Calculated properties

Formula & Space group & Case & Functional & ¹⁷O principal hyperfine coupling constant (smallest in magnitude) [MHz] & Intermediate-magnitude principal value of the ¹⁷O hyperfine tensor [MHz] & ¹⁷O principal hyperfine coupling constant (largest in magnitude) [MHz] & Core spin-polarisation contribution to A$_{iso}$(¹⁷O) [MHz] \\
\hline
rutile GeO2 & P42/mnm & Fe on Ge's site, charge 0, spin 1, about D2h symmetry, nucleus: O with 3 Ge at 1.87 to 1.91 Å, 3.45 Å from the atom with the most spin, mean of 4 alike & DFT-HSE06 & -0.52 & -0.75 & -1.77 & 0.07 \\